{"formula": "Pb3SSe2", "sg": "C2/m", "xc": "DFT-r2SCAN", "remark": "doubtful", "orientationally averaged effective hole mass (harmonic average) [m_e]": 0.142}